With GGA-PBEsol, we obtain for the Zn(W) defect in D019 WCo3 (16.7% Zn-doped) a lattice constant a of 5.029 Å, a lattice constant c of 4.044 Å, a mean distance from the doped site to its 12 nearest neighbours of 2.523 Å and a change in volume per atom of -0.684 %. Calculations on the (001) surface of RuBiO4 (space group #14) (11.0 Å thick film) with GGA-PBEsol yield a work function of 4.96 eV.